Simulation summary

Task: estimate the WC result for Ag5AuSn2 (No. 6).
Answer: density of states within about 0.2 eV of the Fermi energy 0.264 states/eV per atom

Task: estimate the WC result for IrNiSi2 (No. 31).
Answer: density of states within about 0.2 eV of the Fermi energy 0.179 states/eV per atom

Task: estimate the r2SCAN meta-GGA result for HfZr2Nb2N5 (No. 160) ([0001] axis strained uniaxially by +0.5%).
Answer: density of states within about 0.2 eV of the Fermi energy 0.339 states/eV per atom, elastic strain energy 0.235 meV atom⁻¹ and stress along the uniaxial loading direction (positive for tension) 1.494 GPa

Task: estimate the optB86b-vdW result for PbHg3SeTe3 (No. 123) (at a pressure of 6 GPa).
Answer: density of states within about 0.2 eV of the Fermi energy 0.393 states/eV per atom

Task: estimate the DFT (PBE) result for a two-dimensional (2D) nanosheet of SnMoSe4.
Answer: density of states within about 0.2 eV of the Fermi energy 0.356 states/eV per atom

Q: What does DFT (PBEsol) give for SbGa3N2P2 (No. 6) (at a pressure of 20 GPa)?
A: The density of states within about 0.2 eV of the Fermi energy is 0.272 states/eV per atom.

Task: estimate the optB88-vdW result for TiMoB3 (No. 63).
Answer: density of states within about 0.2 eV of the Fermi energy 0.403 states/eV per atom

Q: What does DFT-LDA give for Cr3Si-type Zr3Hg?
A: The density of states within about 0.2 eV of the Fermi energy is 0.706 states/eV per atom.

Q: What does DFT (PBEsol) give for a two-dimensional (2D) nanosheet of NbSSe?
A: The density of states within about 0.2 eV of the Fermi energy is 0.890 states/eV per atom.

Task: estimate the DFT (PBE) result for zinc-blende tungsten monocarbide.
Answer: density of states within about 0.2 eV of the Fermi energy 0.522 states/eV per atom and mean magnitude of the group velocity on the Fermi surface 4.294 10⁵ m/s

Q: What does DFT-LDA give for Sr2CuO4 (I4/mmm) (+3% uniaxial strain along [001], other dimensions held) (remark: doubtful)?
A: The density of states within about 0.2 eV of the Fermi energy is 0.470 states/eV per atom.

Q: What does DFT-LDA give for Ru2Nb3N5 (R-3m)?
A: The density of states within about 0.2 eV of the Fermi energy is 0.342 states/eV per atom.